Computed values

| Compound | Space group | Theory | Result |
|---|---|---|---|
| SrAl2 | P6/mmm | DFT-LDA | density of states N(E) averaged over approximately E$_{F}$ ± 0.2 eV 0.538 states/eV per atom; average v$_{F}$ 6.253 10⁵ m/s |
| TbNi₂Ge₂ | I4/mmm, #139 | HSE06 hybrid DFT | density of states N(E) averaged over approximately E$_{F}$ ± 0.2 eV 1.067 states/eV per atom; spin polarization around the Fermi energy -61.80 %; maximum site-projected spin moment 6.098 Bohr magnetons |
| AgCu$_{5}$Zn$_{4}$ | P4/mmm, no. 123 | r²SCAN+SOC | density of states N(E) averaged over approximately E$_{F}$ ± 0.2 eV 0.254 states/eV per atom |
| ScCu4P2 | R-3m | HSE06 hybrid DFT | density of states N(E) averaged over approximately E$_{F}$ ± 0.2 eV 0.131 states/eV per atom |